Simulation summary

Au6Zn8In (space group R-3) by r²SCAN → volume-specific absorption cross-section σ_abs/V of a small sphere in H₂O (400–700 nm) 15 μm²/μm³, volume-specific absorption cross-section σ_abs/V of a small sphere in H₂O (700–1350 nm) 4.5 μm²/μm³
Ni3Ga2S2 (space group R-3m) by r²SCAN → volume-specific absorption cross-section σ_abs/V of a small sphere in H₂O (400–700 nm) 15 μm²/μm³, volume-specific absorption cross-section σ_abs/V of a small sphere in H₂O (700–1350 nm) 8.0 μm²/μm³
Sr2ScPd7P3 (space group I-4m2) by r²SCAN → volume-specific absorption cross-section σ_abs/V of a small sphere in H₂O (400–700 nm) 21 μm²/μm³, volume-specific absorption cross-section σ_abs/V of a small sphere in H₂O (700–1350 nm) 6.5 μm²/μm³
Sr2Ru2O7 (space group Fd-3m) by r²SCAN → volume-specific absorption cross-section σ_abs/V of a small sphere in H₂O (400–700 nm) 19 μm²/μm³, volume-specific absorption cross-section σ_abs/V of a small sphere in H₂O (700–1350 nm) 4.0 μm²/μm³
La4Rh12B3As (space group Im-3m) by r²SCAN → volume-specific absorption cross-section σ_abs/V of a small sphere in H₂O (400–700 nm) 12 μm²/μm³, volume-specific absorption cross-section σ_abs/V of a small sphere in H₂O (700–1350 nm) 3.2 μm²/μm³
YMg3Ga2 (space group Immm) by r²SCAN → volume-specific absorption cross-section σ_abs/V of a small sphere in H₂O (400–700 nm) 12 μm²/μm³, volume-specific absorption cross-section σ_abs/V of a small sphere in H₂O (700–1350 nm) 3.8 μm²/μm³
YbMgAu (space group Pnma) by r²SCAN → volume-specific absorption cross-section σ_abs/V of a small sphere in H₂O (400–700 nm) 21 μm²/μm³, volume-specific absorption cross-section σ_abs/V of a small sphere in H₂O (700–1350 nm) 4.3 μm²/μm³
BaCa2La (space group R3m) by r²SCAN → volume-specific absorption cross-section σ_abs/V of a small sphere in H₂O (400–700 nm) 35 μm²/μm³, volume-specific absorption cross-section σ_abs/V of a small sphere in H₂O (700–1350 nm) 6.3 μm²/μm³
CoPdSe4 (space group P2/m) by r²SCAN+rVV10 → volume-specific absorption cross-section σ_abs/V of a small sphere in H₂O (400–700 nm) 14 μm²/μm³, volume-specific absorption cross-section σ_abs/V of a small sphere in H₂O (700–1350 nm) 4.5 μm²/μm³
Y2ScZrBi4 (space group P2/m) by r²SCAN+rVV10 → volume-specific absorption cross-section σ_abs/V of a small sphere in H₂O (400–700 nm) 12 μm²/μm³, volume-specific absorption cross-section σ_abs/V of a small sphere in H₂O (700–1350 nm) 5.2 μm²/μm³
NiRhZn3 (space group Cmcm) by r²SCAN → volume-specific absorption cross-section σ_abs/V of a small sphere in H₂O (400–700 nm) 20 μm²/μm³, volume-specific absorption cross-section σ_abs/V of a small sphere in H₂O (700–1350 nm) 5.4 μm²/μm³
LaPt3As (space group P4/nmm) by r²SCAN → volume-specific absorption cross-section σ_abs/V of a small sphere in H₂O (400–700 nm) 16 μm²/μm³, volume-specific absorption cross-section σ_abs/V of a small sphere in H₂O (700–1350 nm) 5.3 μm²/μm³